Calculations on monoclinic In2Al2N3As (No. 8) with r2SCAN yield a lowest optical phonon frequency at Γ (imaginary shown as negative) of 83.83 cm⁻¹.

With r²SCAN+D3(BJ)-ATM, we obtain for monoclinic Mg2ZrS4 (No. 12) (remark: doubtful) an effective mass of electrons of 0.78 m0.